PBEsol run on NaAgGa2O4 (space group R-3m), 1 + 1 superlattice finished: atomic volume = 12.1 A^3/atom
r2SCAN run on GaAlTe3 (space group Cc) finished: heat of formation = -0.47 eV per atom